formula, space group, case, functional, remark, result
ZnCdF4 (010) surface, No. 65, 14.0 Å film, RPBE, -, IP 7.9 eV
beta-Ge3N4, P63/m, "(0001) surface, 4.7 Å film", PBE+D3(BJ), doubtful: it includes the strain energy of another functional's geometry, surface energy 2.2 J m⁻²
HfTaNbC3, Imm2, "neutral Nb-on-Hf antisite, 30-atom cell", rev-vdW-DF2, -, DOS within ~0.4 eV of EF 0.301 states/eV per atom
tripotassium phosphide (0001) surface, No. 194, 15.2 Å film, DFT-PBE, -, calculated band gap Eg 0.2 eV